Simulation summary

bare Cu(100) surface, surface Cu atom (bonded to 8 Cu, and to O of the adsorbate; 0.1 Å above the adsorbate-free surface's top heavy atom; one of 2 alike) beside intact adsorbed hexafluoroacetylacetone (enol), coverage 0.99 per nm² by r²SCAN+rVV10 → shortest bond length Cu-Cu 2.47 Å, longest bond length Cu-Cu 2.64 Å, bond length Cu-O (to the adsorbate) 2.08 Å
hydroxylated anatase TiO2(001), with 4.7 terminal OH per nm², reaction O-Ti(OtBu)3* + H2O → O-Ti(OH)(OtBu)2* + tBuOH (co-reactant's ligand exchange; following O-H* + Ti(OtBu)4 → O-Ti(OtBu)3* + tBuOH; the grafted Ti is bonded to one O and one OH of the surface), 1.28 nm² cell by r²SCAN+rVV10 (remark: this method missed its lab check on barriers; the path ends above the lowest product, and the step's own rise may be far lower) → overall barrier (largest rise from any state to a later one, desorption included) 1.18 eV
amorphous In-Zn oxide (In:Zn = 5:1), O atom (bonded to 2 In and 1 Zn; 3.96 Å from the defect) at an O vacancy holding two H (charge 0; as two H on metals; the missing O was bonded to 3 In; nearest metals In at 1.8 Å, In at 2.3 Å, In at 2.4 Å, In at 3.1 Å and In at 3.3 Å) by DFT-r2SCAN (remark: not checked against measurements; a learned potential made the glass; with the core hole its sign may differ) → initial-state O 1s binding-energy shift (relative to its element's mean in the defect-free film) -0.22 eV, initial-state O 1s binding-energy shift (relative to the same atom without the defect) -0.09 eV
the aqueous reaction Si(OH)2(CH3)(OSiH3) + NH2OH → CH4 + Si(OH)2(ONH2)(OSiH3), undissociated molecules at 1 mol/L in pure water, no explicit solvent by DLPNO-CCSD(T)/CBS//B3LYP-D4 plus ωB97M-V/SMD solvation (remark: checked against only a few measurements) → Gibbs energy of reaction at 25 °C -88.0 kJ/mol
Si$_{0.5}$Ge$_{0.5}$(100)-(2 × 1) with singly H-capped dimer atoms and 6.5 × 10¹⁴ cm⁻² of added O, recoil ejection of SiHO2 from the surface, kick along the outward normal to the group SiHO2 as a whole with ligands that it shared with its neighbours, which has 1 Si-O, 1 O-Ge and 1 O-Si bonds to the surface and whose Si lies 1.21 Å below the highest atom, 1.22 nm² cell at 0 K, one trajectory after a recoil of 16.16 eV by r²SCAN molecular dynamics → kinetic energy of the SiHO2 along the normal (at 85.15 fs) 2.48 eV, kinetic energy of the SiHO2 along the normal (at 104.65 fs) 2.28 eV
gas-phase dissociative electron attachment e⁻ + GeMe3(iPr) → GeMe3⁻ + iPr by CCSD(T)//ωB97X-D3(BJ) (remark: not checked against measurements) → thermochemical threshold energy at 0 K 1.99 eV
bare α-quartz SiO$_{2}$(0001) closed by siloxane bridges, etch step (*O)2SiF2 + HF(g) + NH3(g) → (*O)SiF3 + *OH + NH3(g) (HF breaking the Si-O back bond, with NH3 as the proton's relay; once the site has reacted with 2 HF), 1.44 nm² cell by RPBE//r²SCAN+rVV10 (remark: r2SCAN+rVV10 missed its lab check on barriers; a barrierless path may exist; a better way to the gas may need less; a higher saddle may lie on the way; the saddle covers only a later part of the step) → overall barrier (largest rise from any state to a later one, desorption included) 0.41 eV
ZrSSe (S/Zr/Se, bottom to top) atop monolayer SnSe$_{2}$, AbC BaC stacking, sites lettered from the bottom, anions in capitals, strained to a common lattice by optB86b-vdW (remark: not checked against measurements) → valence band maximum relative to the vacuum above -6.045 eV, conduction band minimum relative to the vacuum above -5.422 eV